Computed values

conversion of adsorbed Mo((CH₃)₃CN)2(N(CH₃)₂)2 into Mo(CH₃C(CH₂)(CH₃)N)((CH₃)₃CN)(N(CH₃)₂)2 and an H atom, both adsorbed, on molybdenum (110) precovered by 24.0 B atoms per square nanometre, surface cell area 1.75 nm² by rev-vdW-DF2 (remark: the barrier may be far too high, as the path may not begin at the reactant's lowest pose; the search may have missed a lower arrangement of the layer) -> magnitude of the transition state's imaginary frequency (rigid slab) 508 cm-1, net Bader charge on the adsorbate in the transition state -2.31 e, zero-point correction to the forward barrier -0.08 eV